Computed values

| Crystal | Space group | Case | Functional | Result |
|---|---|---|---|---|
| AuCuIn2Te4 | I-4 | - | BEEF-vdW | computed gap between filled and empty levels 0.000 eV |
| SnHgAg₂S₂Se₂ | Fmm2 | As on the S site (As_S), 12.5% As doping | r²SCAN | computed gap between filled and empty levels 0.000 eV |
| BaMgAsH | P3m1 | Ge substituting for As, 1 in 9 | DSH | computed gap between filled and empty levels 1.366 eV; net spin moment of the cell 1 μB; largest spin moment on one atom 0.328 μB |
| CdHg₂ZnS₄ (cadmium mercury zinc sulfide) | I4̄2m | - | vdW-DF3-opt2 | computed gap between filled and empty levels 0.190 eV |
| Ba₂ScBiO₆ (barium scandium bismuth oxide) | R3̄ | neutral Li at an interstitial site (Liᵢ), 30-atom host supercell | HSEsol | computed gap between filled and empty levels 0.671 eV; largest spin moment on one atom 0.211 μB |
| PtSSe | Cm | I on the Se site (I_Se) (site 3 of 4), 12.5% I doping | HSE06+D3(BJ) | computed gap between filled and empty levels 0.000 eV |
| Hg2SeTe | P3m1 | - | r²SCAN | computed gap between filled and empty levels 0.000 eV |
| In₃NP₂ | I4̄m2 | S on the P site (S_P), site fraction 1/10 | GGA-PBEsol | computed gap between filled and empty levels 0.000 eV |